First-principles data

transition-state theory on RPBE//r2SCAN+rVV10 run on amorphous SiO2 with 4.1 Si-CH3 per nm², etch step (*O)3Si(CH3) + HF(g) → (*O)3SiF + CH4(g) (HF replacing CH3), at a site where one Si atom starts bonded to O at 1.62, O at 1.64, O at 1.67, C at 1.85 Å, 1.45 nm² cell (remark: r2SCAN+rVV10 missed its lab check on barriers; may include the release of crowding strain; one patch of a glass that a learned potential made; one site of one small amorphous model) finished: log10 of the gas-surface reaction rate per open site in s⁻¹ at 1 Torr and 25 °C, gas phase as the initial state = -26.1, log10 of the gas-surface reaction rate per open site in s⁻¹ at 1 Torr and 250 °C, gas phase as the initial state = -14.0, log10 of the gas-surface reaction rate per open site in s⁻¹ at 1 Torr and 600 °C, gas phase as the initial state = -7.5, log10 of the unimolecular rate constant in s⁻¹ at 25 °C, adsorbed state to transition state = -19.1
transition-state theory on RPBE//r2SCAN+rVV10 run on Si(100) 2×1 with both atoms of every dimer bearing one Cl, etch step H(g) → H (on its neighbour Si), with the surface's Si-Si parted (the first reaction of H• near the Si-Si back bond of (*Si)2(*SiCl)SiCl), 1.18 nm² supercell (remark: r2SCAN+rVV10 missed its lab check on barriers; a lower path may exist; another bond may react more easily; semilocal DFT tends to lower or remove radicals' barriers; the saddle may be that of another motion) finished: log10 of the gas-surface reaction rate per open site in s⁻¹ at 1 Torr and 25 °C, gas phase as the initial state = 1.6, log10 of the gas-surface reaction rate per open site in s⁻¹ at 1 Torr and 250 °C, gas phase as the initial state = 3.2, log10 of the gas-surface reaction rate per open site in s⁻¹ at 1 Torr and 600 °C, gas phase as the initial state = 4.1
transition-state theory on RPBE//r2SCAN+rVV10 run on hydrogen-covered Si(001)-(2×1) surface, apart from the reaction site, with one germanium atom in the nearest equivalent top-layer site that has no bond to the reaction site, reaction SiHCl3(g) → SiHCl2* + Cl* (dissociative adsorption) at the two atoms of one dimer (bare Si and bare Si), 2.36 nm² supercell (remark: r2SCAN+rVV10 missed its lab check on barriers) finished: common logarithm of the barrier-crossing frequency per free site, in s⁻¹, from the gas at 1 Torr and 400 °C = -2.6, common logarithm of the barrier-crossing frequency per free site, in s⁻¹, from the gas at 1 Torr and 600 °C = -1.7, common logarithm of the barrier-crossing frequency per free site, in s⁻¹, from the gas at 1 Torr and 800 °C = -1.1, common logarithm of the barrier-crossing frequency per free site, in s⁻¹, from the gas at 1 Torr and 1000 °C = -0.6